Compound	Space group	System	Functional	Remark	Result
PtLaSbO6(11-20) surface	#149	5.3 Å slab	r2SCAN	-	ionization potential (IP) 6.41 eV
Cd3MgSSe3(010) surface	#8	10.6 Å slab	HSEsol	doubtful: it includes the strain energy of another functional's geometry	surface energy per unit area 0.38 J/m²